Computed values

crystal  case  method  remark  result
pristine RuAl(110)  surface Ru atom (bonded to 6 Al and 4 Ru, and to O of the adsorbate; level with the adsorbate-free surface's top heavy atom; one of 2 alike) beside intact adsorbed OH, coverage 1.00 per nm²  PBEsol ΔSCF on r2SCAN+rVV10 geometries  its lab check passed, but had no case like this; its calibration, in a metal, may not carry over  Ru 3d5/2 BE (vs. EF, one-point calibration to experiment) 278.68 eV
pristine Ru(0001)  surface Ru atom (bonded to 9 Ru, and to Ga and Cl of the adsorbate; 0.1 Å above the adsorbate-free surface's top heavy atom; one of 3 alike) beside intact adsorbed GaCl3, coverage 0.99 per nm²  RPBE ΔSCF on r2SCAN+rVV10 geometries  its lab check passed, but had no case like this; at best metastable, as a reacted form is lower  Ru 3d5/2 BE (vs. EF, one-point calibration to experiment) 279.67 eV; EB(Ru 3d5/2) − EB(substrate Ru 3d5/2) -0.32 eV
Ir(111)-(2×2)-O (θ = 1/4, fcc sites)  Ru atom (in C5H5Ru; bonded to 5 C, and to O and 3 Ir of the surface) of the adsorbed product of the step RuCp2 → Ru(C5H5)* + C5H5*, coverage 0.98 per nm²  RPBE ΔSCF on r2SCAN+rVV10 geometries  its lab check passed, but had no case like this; its calibration, in a metal, may not carry over; the product may have lower forms; less sure for a transition metal in a compound  Ru 3d5/2 BE (vs. EF, one-point calibration to experiment) 279.91 eV